According to a collision-limit estimate on r2SCAN-D4//PBE0-D3(BJ), the gas-phase reaction P(SH)3 → P(SH)2 + SH (remark: not checked against measurements) has a log₁₀ of the upper-bound high-pressure-limit rate coefficient in s⁻¹ at 200 °C of -8.7, a log₁₀ of the upper-bound high-pressure-limit rate coefficient in s⁻¹ at 300 °C of -4.0 and a log₁₀ of the upper-bound high-pressure-limit rate coefficient in s⁻¹ at 400 °C of -0.7.
According to a collision-limit estimate on ωB97M-V//PBE0-D3(BJ), the gas-phase reaction Pt(CO)3(SMe2) → Pt(CO)2(SMe2) + CO (remark: not checked against measurements) has a log₁₀ of the upper-bound high-pressure-limit rate coefficient in s⁻¹ at 200 °C of 11.7 and a log₁₀ of the upper-bound high-pressure-limit rate coefficient in s⁻¹ at 300 °C of 12.7.
At the a collision-limit estimate on ωB97M-V//PBE0-D3(BJ) level, the gas-phase reaction TiMe(OMe)3 → Ti(OMe)3 + Me (remark: not checked against measurements) shows a log₁₀ of the upper-bound high-pressure-limit rate coefficient in s⁻¹ at 200 °C of -5.5, a log₁₀ of the upper-bound high-pressure-limit rate coefficient in s⁻¹ at 300 °C of -1.1 and a log₁₀ of the upper-bound high-pressure-limit rate coefficient in s⁻¹ at 400 °C of 2.0.
According to a collision-limit estimate on PBE0-D3(BJ), the gas-phase reaction InH3(NCMe) → InH3 + MeCN (NCMe: acetonitrile) (remark: not checked against measurements) has a log₁₀ of the upper-bound high-pressure-limit rate coefficient in s⁻¹ at 200 °C of 10.2, a log₁₀ of the upper-bound high-pressure-limit rate coefficient in s⁻¹ at 300 °C of 11.2 and a log₁₀ of the upper-bound high-pressure-limit rate coefficient in s⁻¹ at 400 °C of 11.9.
At the a collision-limit estimate on CCSD(T)//PBE0-D3(BJ) level, the gas-phase reaction WOBr4 → WBr4 + O (remark: not checked against measurements) shows a log₁₀ of the upper-bound high-pressure-limit rate coefficient in s⁻¹ at 200 °C of -45.8, a log₁₀ of the upper-bound high-pressure-limit rate coefficient in s⁻¹ at 300 °C of -34.9 and a log₁₀ of the upper-bound high-pressure-limit rate coefficient in s⁻¹ at 400 °C of -27.2.
According to a collision-limit estimate on PBE0-D3(BJ), the gas-phase reaction GeH3(SiH3) → GeH3 + SiH3 (remark: not checked against measurements) has a log₁₀ of the upper-bound high-pressure-limit rate coefficient in s⁻¹ at 200 °C of -14.9, a log₁₀ of the upper-bound high-pressure-limit rate coefficient in s⁻¹ at 300 °C of -9.2 and a log₁₀ of the upper-bound high-pressure-limit rate coefficient in s⁻¹ at 400 °C of -5.3.
At the a collision-limit estimate on CCSD(T)//PBE0-D3(BJ) level, the gas-phase reaction Ti(vinyl)4 → Ti(vinyl)3 + vinyl (remark: not checked against measurements) shows a log₁₀ of the upper-bound high-pressure-limit rate coefficient in s⁻¹ at 200 °C of -10.4, a log₁₀ of the upper-bound high-pressure-limit rate coefficient in s⁻¹ at 300 °C of -5.4 and a log₁₀ of the upper-bound high-pressure-limit rate coefficient in s⁻¹ at 400 °C of -1.8.
At the a collision-limit estimate on PBE0-D3(BJ) level, the gas-phase reaction SnF → Sn + F (remark: not checked against measurements; spin-orbit coupling is treated only roughly) shows a log₁₀ of the upper-bound high-pressure-limit rate coefficient in s⁻¹ at 200 °C of -35.8, a log₁₀ of the upper-bound high-pressure-limit rate coefficient in s⁻¹ at 300 °C of -27.1 and a log₁₀ of the upper-bound high-pressure-limit rate coefficient in s⁻¹ at 400 °C of -20.9.
At the a collision-limit estimate on ωB97M(2)//PBE0-D3(BJ) level, the gas-phase reaction SiH3Me → SiH2Me + H (remark: not checked against measurements) shows a log₁₀ of the upper-bound high-pressure-limit rate coefficient in s⁻¹ at 200 °C of -25.7, a log₁₀ of the upper-bound high-pressure-limit rate coefficient in s⁻¹ at 300 °C of -18.2 and a log₁₀ of the upper-bound high-pressure-limit rate coefficient in s⁻¹ at 400 °C of -12.9.
According to a collision-limit estimate on ωB97M-V//PBE0-D3(BJ), the gas-phase reaction WF(OH)5 → WF(OH)4 + OH (remark: not checked against measurements) has a log₁₀ of the upper-bound high-pressure-limit rate coefficient in s⁻¹ at 200 °C of -18.1, a log₁₀ of the upper-bound high-pressure-limit rate coefficient in s⁻¹ at 300 °C of -11.9 and a log₁₀ of the upper-bound high-pressure-limit rate coefficient in s⁻¹ at 400 °C of -7.6.
According to a collision-limit estimate on CCSD(T)//PBE0-D3(BJ), the gas-phase reaction SeMeCl → SeMe + Cl (remark: not checked against measurements) has a log₁₀ of the upper-bound high-pressure-limit rate coefficient in s⁻¹ at 200 °C of -11.6, a log₁₀ of the upper-bound high-pressure-limit rate coefficient in s⁻¹ at 300 °C of -6.8 and a log₁₀ of the upper-bound high-pressure-limit rate coefficient in s⁻¹ at 400 °C of -3.4.
According to a collision-limit estimate on ωB97M(2)//PBE0-D3(BJ), the gas-phase reaction InH3(NH2Me) → InH3 + MeNH2 (remark: not checked against measurements) has a log₁₀ of the upper-bound high-pressure-limit rate coefficient in s⁻¹ at 200 °C of 7.3, a log₁₀ of the upper-bound high-pressure-limit rate coefficient in s⁻¹ at 300 °C of 8.9 and a log₁₀ of the upper-bound high-pressure-limit rate coefficient in s⁻¹ at 400 °C of 10.0.